formula	system	method	remark	result
bare Al(111)	surface Al atom (bonded to 6 Al, and to Cl of the adsorbate; 0.4 Å above the adsorbate-free surface's top heavy atom) beside reacted SiCl4 (split into Cl3Si (on Al) and Cl (on Al)), coverage 0.91 per nm²	PBEsol ΔSCF on r2SCAN+rVV10 geometries	its lab check passed, but had no case like this; other products may be lower	BE(Al 2p3/2) relative to the Fermi edge with single-line experimental calibration 73.02 eV; aluminum 2p3/2 core-electron binding energy shift (ΔCEBE) from the same level in the substrate 0.38 eV
clean NiAl(110)	surface Al atom (bonded to 6 Ni and 4 Al, and to O of the adsorbate; 0.1 Å above the adsorbate-free surface's top heavy atom; one of 2 alike) beside adsorbed atomic O, adsorbed at an areal density of 1.08/nm²	RPBE ΔSCF on r2SCAN+rVV10 geometries	its lab check passed, but had no case like this; its calibration, in a metal, may not carry over	BE(Al 2p3/2) relative to the Fermi edge with single-line experimental calibration 72.78 eV